First-principles data

When BeP (space group C2/m) is calculated with DFT-r2SCAN, the P 3p electron count per atom (filled states) is 3.5 and the normalized first moment of the occupied P 3p projected density of states about the VBM is -4.07 eV.

We ran DFT-r2SCAN on Ni19Tb3B10 (space group No. 12) and found that its 5d-projected local density of states at the Fermi level per eV per terbium atom is 0.33, its 3d-projected local density of states at the Fermi level per eV per nickel atom is 0.60 and its 2p-projected local density of states at the Fermi level per eV per boron atom is 0.28.